## thermal Rh ALD on Rh(111) (Rh(Me-amd)(CO)2 + N2H4), doses: 10 Pa for 2 s then 100 Pa for 10 s, with 5 s purges, Me-amd: N,N'-dimethylacetamidinate
a mean-field microkinetic model on optB88-vdW//rev-vdW-DF2 (worse than guessing on published processes) results
remark: this model missed its lab check; the model has no sink for the precursor's carbon, so any that stays limits growth; no growth of Rh, with solid C favoured; that may be false, as this functional puts deposition too far uphill
net Rh growth per cycle (100 °C): 0.0073 atoms/nm²
net Rh growth per cycle (200 °C): 0.035 atoms/nm²